DFT results

crystal	symmetry	system	theory	remark	result
SiO2/Si(001) (model 3)	-	Si atom (bonded to 2 O at 1.64 to 1.65 Å and 2 Si at 2.32 to 2.35 Å; 0.6 Å from the defect's centre; 0.9 Å into the Si from the interface) at a regular Si-Si bond with added F (charge 0; spin moment 1 μB; 0.5 Å into the Si from the interface) in a stack	PBEsol ΔSCF on HSE06 geometries	atoms' shifts narrowly missed their lab check; one small model of the interface; the passivant doesn't stay bonded at the defect; the named bond stays whole, and another breaks; the frozen core made Si's shifts 12% too large in test molecules	initial-state (IS) core-level shift ΔE_IS of Si 2p, with the mean binding energy inside the defect-free silicon taken as zero 0.95 eV; contribution of final-state effects to ΔE_B(Si 2p), measured from the mean E_B inside the Si without the defect 0.65 eV
zinc-blende SiGe	F-43m	interstitial Ge, an ordered alloy, charge +2, atom: Si with 5 Ge at 2.40 to 2.53 Å, 2.5 Å from the defect	r2SCAN ΔSCF	such values missed their lab check; one k-point can split like atoms by about 0.3 eV; the frozen core may make Si's shifts 10 to 20% too large	initial-state contribution to the Si 2p core-level shift relative to the perfect crystal 0.91 eV